Calculated properties

crystal	symmetry	theory	surface energy γ [J/m²]
Al5K3Te8(130) surface	C2	r2SCAN+rVV10	0.38